We ran r2SCAN+U on Al5CrH2O10 [P1] and found that its shear modulus is 154 GPa and its Young's modulus is 377 GPa. We ran DFT-r2SCAN on N2NbTa [P-6m2] and found that its shear modulus is 244 GPa and its Young's modulus is 593 GPa. We ran DFT-r2SCAN on lanthanum(III) hydride (LaH3) [Fm-3m] and found that its shear modulus is 33.1 GPa and its Young's modulus is 87 GPa. We ran DFT-r2SCAN on VAuAl [P63/mmc] (no spin) and found that its shear modulus is 45 GPa and its Young's modulus is 125 GPa. When MgSmZn4 [F-43m] is calculated with DFT-PBE, the shear modulus is 23 GPa and the Young's modulus is 60 GPa. When W2Zr [P6_3/mmc] (non-spin-polarized) is calculated with DFT-r2SCAN, the shear modulus is 87.8 GPa and the Young's modulus is 233 GPa. When Ge2Rh2Y [I4/mmm] is calculated with DFT-r2SCAN, the shear modulus is 72 GPa and the Young's modulus is 184 GPa. When Bi2Th [P4/nmm] is calculated with DFT-r2SCAN, the shear modulus is 31 GPa and the Young's modulus is 81 GPa. We ran DFT-r2SCAN on Ir2MgPt2Zn3 [P4/mmm] and found that its shear modulus is 77 GPa and its Young's modulus is 205 GPa. When zirconium monoboride (ZrB) [R-3m] is calculated with DFT-PBE, the shear modulus is 88.6 GPa and the Young's modulus is 223 GPa. When Rh2Pd2PtIn6 [P4/mmm] is calculated with DFT-PBE, the shear modulus is 29.2 GPa and the Young's modulus is 81 GPa. We ran DFT-r2SCAN on Al3Au2CuMg3 [P-62m] and found that its shear modulus is 23 GPa and its Young's modulus is 64 GPa. We ran DFT-PBE on Ruddlesden–Popper O7Sr3V2 [I4/mmm] and found that its shear modulus is 83.9 GPa and its Young's modulus is 211 GPa. When BaCuGe [P63/mmc] is calculated with DFT-r2SCAN, the shear modulus is 22 GPa and the Young's modulus is 57 GPa. We ran r2SCAN+rVV10 on BrI2Rb [P2_13] and found that its shear modulus is 4 GPa and its Young's modulus is 10 GPa. We ran DFT-PBE on lanthanum hexaboride (LaB6) [Pm-3m] and found that its shear modulus is 130 GPa and its Young's modulus is 312 GPa. When it is measured, the Young's modulus is 400 GPa. We ran r2SCAN+rVV10 on Be2F5K [C2] and found that its shear modulus is 18 GPa and its Young's modulus is 43 GPa. We ran DFT-PBE on EuGaMg [Pnma] and found that its shear modulus is 23 GPa and its Young's modulus is 56 GPa. We ran DFT-r2SCAN on hexagonal FeGeNi and found that its shear modulus is 51 GPa and its Young's modulus is 140 GPa. We ran r2SCAN+rVV10 on In2Se2Te [I4_1md] and found that its shear modulus is 11 GPa and its Young's modulus is 28 GPa. We ran DFT-r2SCAN on As2Ca3Li3Sb [P-62m] and found that its shear modulus is 38.4 GPa and its Young's modulus is 90 GPa. We ran r2SCAN+rVV10 on AgB2LiO4 [I-4] and found that its shear modulus is 68 GPa and its Young's modulus is 182 GPa. When VNiP [Pnma] is calculated with DFT-r2SCAN, the shear modulus is 104 GPa and the Young's modulus is 270 GPa. When N2VW [P6_3/mmc] is calculated with DFT-r2SCAN, the shear modulus is 220 GPa and the Young's modulus is 528 GPa. When BaN5Pa2Ti [Immm] is calculated with DFT-r2SCAN, the shear modulus is 99 GPa and the Young's modulus is 253 GPa. We ran DFT-r2SCAN on P2Ru2Sr [I4/mmm] and found that its shear modulus is 54 GPa and its Young's modulus is 135 GPa. When BrCl2CuRb [I4/mcm] is calculated with r2SCAN+rVV10, the shear modulus is 12 GPa and the Young's modulus is 31 GPa. We ran r2SCAN+rVV10 on Ge2MgO6Pb [C2/c] and found that its shear modulus is 53 GPa and its Young's modulus is 137 GPa. When V2ReRu [Fm-3m] is calculated with DFT-r2SCAN, the shear modulus is 138 GPa and the Young's modulus is 355 GPa. When caesium diuranate (Cs2U2O7) [C2/m] is calculated with DFT-r2SCAN, the shear modulus is 21 GPa and the Young's modulus is 57 GPa. We ran DFT-r2SCAN on Lu3CdN [Pm-3m] and found that its shear modulus is 80 GPa and its Young's modulus is 189 GPa. We ran DFT-PBE on GaZr [I4_1/amd] and found that its shear modulus is 74 GPa and its Young's modulus is 183 GPa.